Simulation summary

When LaPtBi (space group P63mc) is calculated with v2-sregTM, the density of states within about 0.2 eV of the Fermi level is 0.274 states/eV per atom.
We ran r2SCAN meta-GGA on the (110) surface of Nb3Au (space group P4/mmm) (11.9 Å film) and found that its surface energy is 2.00 J/m2.
When the neutral Br vacancy (4-fold site) in CsSn₂Br₅ (space group Fmmm) (32-atom cell) is calculated with HSE06 hybrid DFT, the theoretical gap between filled and empty levels is 0.000 eV and the largest spin moment on one atom is 0.165 μB.
When the neutral Nb vacancy in NbAu₂Zn₃ (space group P4/mmm) (24-atom cell) is calculated with r2SCAN meta-GGA, the mean outward shift of the defect site's first shell of neighbours is -0.081 Å and the largest shift of a host atom is 0.182 Å.
When 1T-TaS₂ is calculated with r²SCAN+D3(BJ) (remark: doubtful: the cell's symmetry or starting geometry may have kept it from a lower structure), the density of states within about 0.4 eV of the Fermi level is 0.459 states/eV per atom.
When La₃Ag₂NiGa₂Sn (space group Amm2) is calculated with SevenNet-l3i5 (machine-learned potential), the transverse speed of sound in a polycrystal is 1.409 km/s and the elastic Debye temperature is 164.0 K.
When Bi incorporated on the Pb sublattice in SrPbSe₂ (space group P4/mmm) (1 in 8) is calculated with sX-LDA, the largest spin moment on one atom is 0.350 μB.
When ThCr2Si2-type LaCo₂Si₂ (space group I4/mmm) is calculated with OFR2, the density of states within about 0.4 eV of the Fermi level is 0.759 states/eV per atom.
We ran DFT (PBEsol) on the (001) surface plane of CrIr₂ (space group Cmcm) (4.2 Å film) and found that its work function is 5.20 eV.
We ran vdW-DF3-opt2 on the (100) surface of Ga3Al2N2P3 (space group I-4m2) (7.2 Å film) and found that its ionization potential is 5.02 eV.
When the (101̄0) surface plane of IrNi (space group R3̄m) (5.3 Å film) is calculated with vdW-DF (remark: doubtful: it includes the strain energy of another functional's geometry), the surface energy is 2.62 J/m2.
When Cs incorporated on the Ba sublattice in BaYMnS₄ (space group P2₁/m) (1 in 4) is calculated with DFT (PBEsol), the density of states within about 0.4 eV of the Fermi level is 0.311 states/eV per atom, the spin polarisation near the Fermi level is 94.95 %, the net spin moment of the cell is 15 μB and the largest spin moment on one atom is 3.067 μB.
We ran r²SCAN+SOC on the (112̄0) surface plane of AlB₃As₄ (space group R3m) (3.5 Å film) and found that its electron affinity is 3.98 eV.
When the (001) surface plane of Ba₂GaSe (space group Cmcm) (4.5 Å film) is calculated with DFT (PBEsol), the work function is 2.05 eV.
We ran HSE06 hybrid DFT on Si incorporated on the As sublattice (site 1 of 5) in In₄Al₃P₂As₅ (space group Cm) (1 in 15) and found that its theoretical widest gap near the Fermi level is 1.201 eV and its theoretical gap between filled and empty levels is 0.000 eV.
When Cu incorporated on the Cr sublattice (8-fold site) in Cr₃Au₅ (space group Cmmm) (8.33% Cu) is calculated with r2SCAN meta-GGA (remark: not the ground state), the density of states within about 0.4 eV of the Fermi level is 0.516 states/eV per atom, the spin polarisation near the Fermi level is 38.99 %, the net spin moment of the cell is 47.67 μB and the largest spin moment on one atom is 4.004 μB.
We ran r2SCAN meta-GGA on Zr incorporated on the Hf sublattice in Sc₄Hf₃TaN₈ (space group R3̄m) (1 in 6) and found that its lattice constant a is 6.341 Å, its lattice constant c is 15.61 Å, its mean distance from the doped site to its 6 nearest neighbours is 2.260 Å and its change in volume per atom is 0.264 %.
We ran HSE06 hybrid DFT on the (010) surface of Fe2AgS3 (space group P21/c) (9.2 Å film) and found that its density of states within about 0.2 eV of the Fermi level is 0.172 states/eV per atom, its spin polarisation near the Fermi level is 99.69 % and its largest spin moment on one atom is 3.328 μB.
When the (110) surface plane of Sc₅ZrAu₄ (space group P4/mmm) (9.4 Å film) is calculated with r2SCAN meta-GGA, the theoretical band gap is 0.00 eV.
When the (112̄0) surface plane of Ni₂AuSn₄ (space group R3̄m) (4.2 Å film) is calculated with DFT (PBEsol), the work function is 4.52 eV.
We ran r2SCAN meta-GGA on Na incorporated on the Si sublattice (site 3 of 5) in SiC (space group P3m1) (1 in 35) and found that its lattice constant a is 3.093 Å, its lattice constant c is 12.65 Å, its mean distance from the doped site to its 4 nearest neighbours is 2.209 Å and its change in volume per atom is 1.405 %.
When the neutral Pd vacancy (site 1 of 4) in Pd₉Cu₂Zn (space group P4/mmm) (48-atom cell, from the pure elements) is calculated with r2SCAN meta-GGA, the formation energy is 1.10 eV.
We ran DFT (PBEsol) on the (100) surface plane of Mn₃Ga₂Al₂ (space group C2/m) (12.1 Å film) and found that its surface energy is 1.82 J/m2.
When NaLiReI₆ (space group P312) is calculated with r²SCAN+rVV10 (remark: not the ground state), the magnetic moment is 0.33 μB/atom.